Computed values

compound  symmetry  case  method  vacuum work function [eV]
PtRhTe4  P2/m, #10  (100)-oriented surface, terminated by 2 Te, with PtRh beneath  r2SCAN+rVV10  5.09